First-principles data

Rh(CH2CHCHCH2)Cp adsorbed on Rh(111) precovered with 7.6 CO per nm², slab area 1.57 × 10⁻¹⁴ cm² per cell | rev-vdW-DF2 | shortest bond from adsorbate Rh to surface Rh: 2.59 Å | shortest bond from adsorbate C to surface Rh: 2.13 Å | longest Rh-C bond length within the adsorbate: 2.52 Å | longest C-C bond length within the adsorbate: 1.49 Å | Rh-H bond length within the adsorbate: 1.93 Å